DFT results

amorphous oxide of Ga and Zn in the atomic ratio 2:1, Ga atom (with a share of the trapped electrons; neighbours O at 1.89, 1.89 and 1.92 Å; nearest metal Ga at 2.51 Å; 1.46 Å from the defect) at an O vacancy (charge 0; the missing O was bonded to 2 Ga and 1 Zn; nearest metals Ga at 1.5 Å, Ga at 1.6 Å, Zn at 3.3 Å, Ga at 3.3 Å and Ga at 3.5 Å) by DFT (r2SCAN) (remark: such values missed their lab check; a learned potential made the glass) -> ⁷¹Ga C_Q -19.3 MHz, EFG tensor asymmetry 0.74
amorphous InGaZnO4 quenched at 3 K/ps, Ga atom (bonded to 5 O at 1.85 to 2.03 Å) (the lower in coupling of 2 such), pristine, quenched model 6 by r²SCAN with semicore states (remark: such values missed their lab check; a learned potential made the glass) -> ⁷¹Ga C_Q -18.3 MHz
amorphous oxide of In and Ga in the atomic ratio 1:2, Ga atom (bonded to 5 O; 3.68 Å from the defect) at an O vacancy holding one H (charge +1; as H on metal; the missing O was bonded to 1 In and 2 Ga; nearest metals Ga at 1.9 Å, In at 2.3 Å, Ga at 2.5 Å, Ga at 2.8 Å and Ga at 3.5 Å) by HSE06 on r²SCAN geometries (remark: such values missed their lab check; a learned potential made the glass; the sign means little, as η is near 1) -> ⁷¹Ga C_Q -23.5 MHz
amorphous oxide of Ga and Zn in the atomic ratio 1:1, Ga atom (bonded to 4 O; 3.69 Å from the defect) at an O vacancy holding one H (charge -1; as H on metal; the missing O was bonded to 2 Ga and 1 Zn; nearest metals Ga at 1.9 Å, Zn at 2.1 Å, Ga at 2.6 Å, Zn at 3.0 Å and Zn at 3.1 Å) by LAK on r²SCAN geometries (remark: such values missed their lab check; a learned potential made the glass; metals trap two of the electrons) -> ⁷¹Ga C_Q -15.6 MHz
amorphous indium gallium zinc oxide with an atomic ratio of In:Ga:Zn = 1:1:2, Ga atom (bonded to 4 O; 3.21 Å from the defect) at an O vacancy holding two H (charge +2; as one H on metal and a hydroxyl; the missing O was bonded to 1 Ga and 2 Zn; nearest metals Ga at 1.9 Å, Zn at 2.0 Å, Zn at 2.5 Å, Ga at 3.3 Å and Zn at 3.4 Å) by HSE06 on r²SCAN geometries (remark: such values missed their lab check; a learned potential made the glass) -> ⁷¹Ga C_Q -5.4 MHz
amorphous oxide of Ga and Zn in the atomic ratio 1:2, Ga atom (bonded to 5 O at 1.83 to 2.24 Å), pristine, quenched model 4 by LAK on r²SCAN geometries (remark: such values missed their lab check; a learned potential made the glass) -> ⁷¹Ga C_Q 22.3 MHz
amorphous indium gallium zinc oxide with an atomic ratio of In:Ga:Zn = 2:3:1, Ga atom (bonded to 5 O; to 6 O without the defect; 2.52 Å from the defect) at an O vacancy holding two H (charge 0; as two H on metals; the missing O was bonded to 1 In and 2 Ga; nearest metals Ga at 2.0 Å, In at 2.1 Å, Ga at 2.5 Å, In at 3.0 Å and Ga at 3.4 Å) by DFT (r2SCAN) (remark: such values missed their lab check; a learned potential made the glass) -> ⁷¹Ga C_Q 19.4 MHz, EFG tensor asymmetry 0.85
amorphous oxide of In and Ga in the atomic ratio 1:1, Ga atom (bonded to 5 O; to 4 O without the defect; 2.48 Å from the defect) at interstitial H (charge -1; as a hydroxyl; nearest metals Ga at 2.3 Å, Ga at 2.5 Å, In at 2.6 Å, Ga at 2.6 Å and In at 2.9 Å) by LAK on r²SCAN geometries (remark: such values missed their lab check; a learned potential made the glass; metals trap two of the electrons, and in HSE06 such forms are almost never as stable as charge +1; includes a lasting rearrangement of the glass) -> ⁷¹Ga C_Q 22.1 MHz
amorphous Ga-Zn oxide (Ga:Zn = 5:1), Ga atom (bonded to 5 O; to 4 O without the defect; 3.79 Å from the defect) at interstitial H (charge -1; as H on metal; nearest metals Ga at 1.6 Å, Ga at 2.6 Å, Ga at 2.7 Å, Ga at 2.8 Å and Zn at 2.9 Å) by HSE06 on r²SCAN geometries (remark: such values missed their lab check; a learned potential made the glass; usually not the lowest form at this charge; the sign means little, as η is near 1) -> ⁷¹Ga C_Q -9.6 MHz
amorphous In-Ga-Zn oxide (In:Ga:Zn = 3:2:1), Ga atom (bonded to 4 O at 1.82 to 1.86 Å), defect-free, quenched sample 4 by LAK on r²SCAN geometries (remark: such values missed their lab check; a learned potential made the glass) -> ⁷¹Ga C_Q -16.2 MHz
amorphous In-Ga oxide (In:Ga = 1:5), Ga atom (bonded to 5 O; 2.36 Å from the defect) at an O vacancy holding one H (charge +1; as H on metal; the missing O was bonded to 3 Ga; nearest metals Ga at 1.9 Å, Ga at 2.1 Å, Ga at 2.4 Å, Ga at 3.4 Å and Ga at 3.6 Å) by HSE06 on r²SCAN geometries (remark: such values missed their lab check; a learned potential made the glass; includes a lasting rearrangement of the glass) -> ⁷¹Ga C_Q 33.5 MHz
amorphous In-Ga-Zn oxide (In:Ga:Zn = 1:3:2), Ga atom (bonded to 4 O; to 5 O without the defect; 2.31 Å from the defect) at an O vacancy holding one H (charge +1; as H on metal; the missing O was bonded to 2 Ga and 2 Zn; nearest metals Zn at 1.7 Å, Ga at 1.9 Å, Ga at 2.3 Å, Zn at 2.4 Å and Ga at 3.4 Å) by LAK on r²SCAN geometries (remark: such values missed their lab check; a learned potential made the glass) -> ⁷¹Ga C_Q 17.7 MHz
amorphous In-Ga oxide (In:Ga = 2:1), Ga atom (bonded to 4 O; 3.12 Å from the defect) at an O vacancy holding one H (charge -1; as H on metal; the missing O was bonded to 2 In and 1 Ga; nearest metals Ga at 1.6 Å, In at 1.9 Å, In at 2.4 Å, In at 3.1 Å and Ga at 3.1 Å) by HSE06 on r²SCAN geometries (remark: such values missed their lab check; a learned potential made the glass; metals trap two of the electrons, and in HSE06 such forms are almost never as stable as charge +1) -> ⁷¹Ga C_Q -17.5 MHz
amorphous In-Ga oxide (In:Ga = 3:1), Ga atom (bonded to 5 O; 2.69 Å from the defect) at an O vacancy with one H 3.6 Å away (charge -1; as H on metal; the missing O was bonded to 3 In and 1 Ga; the metals nearest to the vacant site are Ga at 1.3 Å, In at 1.7 Å, In at 2.6 Å, In at 2.6 Å and In at 3.7 Å) by DFT (r2SCAN) (remark: such values missed their lab check; a learned potential made the glass; metals trap two of the electrons, and in HSE06 such forms are almost never as stable as charge +1; the sign means little, as η is near 1) -> ⁷¹Ga C_Q 15.6 MHz, EFG tensor asymmetry 0.92
amorphous indium gallium zinc oxide with an atomic ratio of In:Ga:Zn = 1:4:1, Ga atom (bonded to 4 O; 3.76 Å from the defect) at an O vacancy holding one H (charge +1; as H on metal; the missing O was bonded to 2 Ga and 1 Zn; nearest metals Ga at 1.7 Å, Ga at 2.2 Å, Zn at 2.7 Å, Ga at 2.9 Å and Ga at 3.5 Å) by DFT (r2SCAN) (remark: such values missed their lab check; a learned potential made the glass; the sign means little, as η is near 1) -> ⁷¹Ga C_Q 19.2 MHz, EFG tensor asymmetry 0.93
amorphous Ga2O3 (a-Ga2O3), Ga atom (bonded to 4 O; to 5 O without the defect; 2.14 Å from the defect) at an O vacancy (charge +2; the missing O was bonded to 3 Ga; nearest metals Ga at 2.1 Å, Ga at 2.1 Å, Ga at 2.2 Å, Ga at 3.1 Å and Ga at 3.1 Å) by LAK on r²SCAN geometries (remark: such values missed their lab check; a learned potential made the glass) -> ⁷¹Ga C_Q 18.1 MHz
amorphous indium gallium zinc oxide with an atomic ratio of In:Ga:Zn = 2:1:3, Ga atom (bonded to 5 O; 2.67 Å from the defect) at interstitial H (charge -1; as a hydroxyl; nearest metals Zn at 2.5 Å, Ga at 2.7 Å, Zn at 2.7 Å, In at 2.9 Å and In at 2.9 Å) by LAK on r²SCAN geometries (remark: such values missed their lab check; a learned potential made the glass; it may ionize in a larger cell; metals trap two of the electrons, and in HSE06 such forms are almost never as stable as charge +1; includes a lasting rearrangement of the glass; the sign means little, as η is near 1) -> ⁷¹Ga C_Q -12.0 MHz
amorphous In-Ga-Zn oxide (In:Ga:Zn = 1:2:1), Ga atom (bonded to 4 O at 1.84 to 1.91 Å) (the higher in coupling of 2 such), defect-free, quenched sample 6 by LAK on r²SCAN geometries (remark: such values missed their lab check; a learned potential made the glass) -> ⁷¹Ga C_Q 33.1 MHz
amorphous Ga-Zn oxide (Ga:Zn = 1:5), Ga atom (bonded to 4 O; 2.95 Å from the defect) at interstitial H (charge -1; as H on metal; nearest metals Zn at 1.6 Å, Zn at 1.7 Å, Zn at 2.5 Å, Zn at 3.0 Å and Ga at 3.0 Å) by HSE06 on r²SCAN geometries (remark: such values missed their lab check; a learned potential made the glass; usually not the lowest form at this charge; includes a lasting rearrangement of the glass) -> ⁷¹Ga C_Q 10.6 MHz
amorphous indium gallium zinc oxide with an atomic ratio of In:Ga:Zn = 1:1:4, Ga atom (bonded to 4 O; 3.30 Å from the defect) at an O vacancy with one H 3.4 Å away (charge -1; as H on metal; the missing O was bonded to 1 Ga and 2 Zn; the metals nearest to the vacant site are Zn at 1.6 Å, Zn at 1.7 Å, Zn at 2.1 Å, Zn at 2.2 Å and Zn at 3.3 Å) by HSE06 on r²SCAN geometries (remark: such values missed their lab check; a learned potential made the glass; it may ionize in a larger cell; metals trap two of the electrons, and in HSE06 such forms are almost never as stable as charge +1; includes a lasting rearrangement of the glass) -> ⁷¹Ga C_Q -7.8 MHz
amorphous indium gallium zinc oxide with an atomic ratio of In:Ga:Zn = 3:1:2, Ga atom (bonded to 4 O; 3.47 Å from the defect) at an O vacancy (charge 0; the missing O was bonded to 4 In; nearest metals In at 2.0 Å, In at 2.1 Å, In at 2.2 Å, In at 2.6 Å and Ga at 3.5 Å) by LAK on r²SCAN geometries (remark: such values missed their lab check; a learned potential made the glass; includes a lasting rearrangement of the glass) -> ⁷¹Ga C_Q 16.4 MHz